gaseous SF2Br, name: bromodifluorosulfur by PBE0-D3(BJ)//ωB97X-D3(BJ) (remark: not checked against measurements) => vertical ionization energy 10.48 eV, vertical electron affinity 2.41 eV, adiabatic electron affinity 3.41 eV, anion vertical detachment energy 3.83 eV
gaseous SiCl2(OH)2, name: dichlorodihydroxysilane by CCSD(T)//ωB97X-D3(BJ) (remark: not checked against measurements) => vertical ionization energy 11.85 eV, adiabatic ionization energy 11.14 eV, adiabatic electron affinity 0.07 eV, anion vertical detachment energy 2.80 eV